r2SCAN gives tetragonal MoCuAl4 [I4/mmm] a cell parameter a of 6.173 angstrom and a c lattice constant of 5.512 angstrom.